- gaseous BCl3, name: boron trichloride: ωB97M-V//ωB97X-D3(BJ) IE_v 11.64 eV, adiabatic IP 11.41 eV
- amorphous SiCN:H dielectric whose H atomic fraction is 21% (represented by Si46N32C26H28), one NH3 molecule, energetically preferred site in one glass model, centered 1.57 Å from the nearest atom of the unperturbed network, closest approach H–H at 1.62 Å: PBE0-D3(BJ) on r2SCAN+rVV10 geometries (remark: not checked against measurements; the glass is a bond-switching model; bonds of the glass change; for the intact gas, which may also react with the glass) incorporation energy E_inc (free-gas reference, negative means bound) -0.94 eV
- elemental silver [Fm-3m, no. 225], substitutional Pt on the Ag site at the (111) intrinsic stacking fault: r2SCAN (VASP) (remark: not checked against measurements) segregation energy at the site closest to the fault plane (negative = bound) 0.025 eV, E_seg at the most stable site near the fault, negative for binding -0.001 eV
- reaction RuCp(CO)2* → RuCp(CO)* + CO* on Ru(0001): harmonic transition-state theory on optB88-vdW//rev-vdW-DF2 (remark: the same calculation in rev-vdW-DF2 missed its lab check on barriers) log10(kf/s⁻¹) at 200 °C 10.9, log10(kf/s⁻¹) at 300 °C 11.3, log10(kf/s⁻¹) at 400 °C 11.6, lg(k_rev/s⁻¹) at 300 °C, site-normalised, unit coverages 8.5